First-principles data

[r2SCAN meta-GGA] ZrB₁₂ in contact with α-Ga₂O₃ (11-20): γ_int = -1.37 J/m²
[r2SCAN meta-GGA] Nb₃Rh in contact with O-terminated diamond (111): γ_int = -4.17 J/m²